At the r²SCAN+U level, triclinic La3Bi5O12 in P1 shows an incompressibility of 57 GPa.
At the r²SCAN, against HSE06's band edges level, an interstitial H atom (H_i) in orthorhombic LaBi2Cu3O3Se3 in Pmmn shows an EC − ED of 0.72 eV, an acceptor level above the VBM of 1.09 eV, a deepest defect level measured from the nearest band edge of 0.72 eV and a formation energy of H_i⁺ at the VBM of 0.84 eV.
At the r²SCAN+U level, tetragonal CaCeAlO4 in I4mm shows a calculated smallest direct gap of 1.07 eV.
At the r²SCAN+rVV10 level, trigonal In7As5Te3 in P3m1 shows a calculated energy gap of 0.66 eV.
According to r2SCAN, CuInSiS4 in I-4 has a ΔEf of -0.70 eV per atom.
At the r²SCAN+rVV10 level, Ag3SF in C2/c shows a crystallographic density Dx of 7.52 g cm⁻³ and a cohesive energy (E_coh) of 3.26 eV per atom.
At the RPBE level, the (110) cubic Nd3PtCl3 surface in I4132 (remark: relaxed again to a volume 13% larger than its try's) shows an Ead of C using RPBE of 2.07 eV.
According to PBEsol, the (01-18) surface of Zr2Cd3 in R-3m has a surface formation energy of 1.10 J m⁻².
At the HSE06 (on a learned potential's structures, which DFT didn't relax again where its forces were small, with any size correction from that potential's own relaxations, and in HSE06's lattice) level, V3(PO4)2 in P21/c (ion: Cu, by: interstitial, directions: 1) shows a HSE06 diffusion barrier for interstitial copper along the most favourable path of 2.50 eV.
According to HSEsol, orthorhombic tungsten trioxide in Pbcn has a net magnetic moment μ of 0.00 μ_B/atom.
According to r2SCAN, tetragonal Ni2Pt8Cu3Zn2Al in P4/mmm has a net magnetic moment μ of 0.00 μ_B/atom.
At the r2SCAN level, rhombohedral Ta6In3C4 in R3m shows a volume of 15.3 Å^3/atom.